formula & space group & case & functional & remark & result \\
\hline
alpha-Al₂O₃ & R-3c & Coᵢ center, lowest-energy state along the hop path & HSE & the supercell may bias an open shell's anisotropy; not checked against measurements & lowest principal value of the elastic dipole (positive if it expands the crystal) (charge +3, Fermi level at the valence band top) 5.9 eV; middle principal value of the elastic dipole (positive if it expands the crystal) (charge +3, Fermi level at the valence band top) 5.9 eV; highest principal value of the elastic dipole (positive if it expands the crystal) (charge +3, Fermi level at the valence band top) 46.0 eV \\
4H-SiC & P6₃mc & Be_Si–As_Si, lowest formation energy configuration for each q & r²SCAN & not checked against measurements & lowest principal value of the elastic dipole (positive if it expands the crystal) (charge 0) -0.3 eV; middle principal value of the elastic dipole (positive if it expands the crystal) (charge 0) 3.1 eV; highest principal value of the elastic dipole (positive if it expands the crystal) (charge 0) 3.3 eV \\